[HSE06] KRbSe2O8F2 (P1, #1), -3% (010) biaxial strain: calculated minimum vertical band gap = 5.706 eV
[WC] cubic LaTiO3 (Pm-3m): density of states within about 0.2 eV of the Fermi energy = 0.389 states/eV per atom
[rVV10] C34H20F4O2 (P-1), at 1.5 GPa: calculated minimum vertical band gap = 0.956 eV
[r2SCAN] CoRu2Pd (P4/mmm, #123) (remark: doubtful): magnetic moment per atom = 0.70 μ_B/atom
[HSE06] cubic antiperovskite Ca3SnO, -0.75% (110) biaxial strain: calculated minimum vertical band gap = 0.388 eV, energy difference ΔE with respect to the unstrained lattice = 1.386 meV/atom, mean in-plane stress σ∥ (positive = tensile) = -1.147 GPa
[PBEsol] Mo2ZnO4 (Fd-3m, #227), under uniaxial strain of +1.5% in the [110] direction: density of states within about 0.4 eV of the Fermi energy = 0.495 states/eV per atom, energy difference ΔE with respect to the unstrained lattice = 0.736 meV/atom, uniaxial normal stress (compression negative) = 1.470 GPa
[LAK] Sr2Rh2Pt (Immm, #71): calculated VBM–CBM gap = 0.00 eV
[HSE06+D3(BJ)] tetrafluorobenzene (C6H2F4) (P21/c, #14), pressure: 6 GPa (remark: without LO-TO splitting): top zone-centre optical mode = 3337 cm⁻¹
[BEEF-vdW] 1T-tantalum disulfide (P-3m1, #164): calculated VBM–CBM gap = 0.00 eV
[HSE06] HfC12 (Fm-3m, #225): density of states within about 0.4 eV of the Fermi energy = 0.272 states/eV per atom
[PBEsol] YSc2InAs (P4/mmm, #123): formation energy per atom = -0.57 eV per atom
[HSE06+D3(BJ)] decane (C10H22) (P-1, #2): formation energy per atom = -0.22 eV per atom
[PBEsol] TiNb2Ru4Al (R-3m, #166), 50% unlike-species pairs, R-3m ordering: density of states within about 0.4 eV of the Fermi energy = 0.534 states/eV per atom, E − E(R-3m order, 100% unlike pairs) = 12.25 meV/atom
[PET-OMAD-S (machine-learned potential)] In2Ga5P6Sb (R3m, #160), +2.25% (0001) biaxial strain: volume = 23.5 Å3/atom
[r2SCAN] Cu2Ni3Sn2 (C2/m, #12), +1.5% (001) biaxial strain: a-axis length = 11.56 Å, lattice parameter b = 4.087 Å, c = 4.826 Å, density ρ = 8.055 g cm⁻³, mean NN distance = 2.436 Å, shortest Sn nearest-neighbour distance = 2.520 Å
[PET-OMAD-S (machine-learned potential)] Ga2Al4N3P3 (Cm, #8), +2% (100) biaxial strain: energy difference ΔE with respect to the unstrained lattice = 7.992 meV/atom, mean in-plane stress σ∥ (positive = tensile) = 4.261 GPa
[rev-vdW-DF2] P2S3O2 (C2/c, #15): formation energy per atom = -0.33 eV per atom
[r2SCAN] Cs5AuO2S (P4/mmm, #123): calculated VBM–CBM gap = 1.44 eV
[PET-OMAD-S (machine-learned potential)] CuAl4Sb4Te (Cm): VRH shear modulus G = 17.97 GPa, isotropic Young's modulus in the Voigt–Reuss–Hill (VRH) scheme = 48.22 GPa, Poisson's ratio νH in the Hill approximation = 0.342, vL (polycrystal) = 4.019 km/s, polycrystalline shear wave velocity = 1.970 km/s, Debye temperature ΘD from the average sound velocity = 216.4 K
[HSE06] ScTa2Ga4 (I4/mmm, #139): minimum optical phonon frequency ω_min at the Γ point (imaginary modes negative) = 86.91 cm⁻¹
[PET-OMat-S (machine-learned potential)] Al2TaC2 (C2/c, #15): formation energy per atom = 0.06 eV per atom
[HSE06] cesium uranyl chloride (Cs2UO2Cl4) (C2/m, #12), ε_biax = +2.25% in the (001) plane, all other strains zero (remark: doubtful): electron band mass = 8.20 mₑ
[r2SCAN] K3AlP2 (C2/c) (remark: doubtful): hole conductivity effective mass (directional harmonic mean) = 1.969 mₑ
[r2SCAN] SrSbS4 (P-1): hole conductivity effective mass (directional harmonic mean) = 1.279 mₑ